DFT results

Mo₂Ta(110) surface in P4/mmm, #123, 9.0 Å thick film
functional: r2SCAN meta-GGA
workfunction: 4.54 eV